Calculated properties

CH3NCH2 adsorbed on Al-terminated Al3Ta(110) precovered with 8.6 O per nm² (1.4 nm² cell) was studied in optB88-vdW//rev-vdW-DF2 (remark: the same calculation in rev-vdW-DF2 missed its lab check on clean surfaces; the surface itself rearranges; the layer has a lower arrangement that the search missed; the search may have missed a lower arrangement of the layer), where its surface binding energy of the adsorbate, E$_{b}$ (negative if bound) equals -2.24 eV.

Within RPBE//rev-vdW-DF2, F adsorbed as a single atom on RhAl(110) with Al/Rh termination and 15.8 Al per nm² preadsorbed (1.01 nm² surface supercell) (remark: the same calculation in rev-vdW-DF2 missed its lab check on clean surfaces; the surface itself rearranges) is found to have a surface binding energy of the adsorbate, E$_{b}$ (negative if bound) of -5.30 eV and a shift in adsorption energy vs. the clean surface (positive if weaker) of -1.01 eV.